SrZrSO6 (P312); DFT (PBEsol); cell volume per atom 13.0 Å³ per atom
Ga2AlTe3 (#12), +2.4% uniaxial strain along [010]; DFT (LDA); calculated band gap E_g 0.95 eV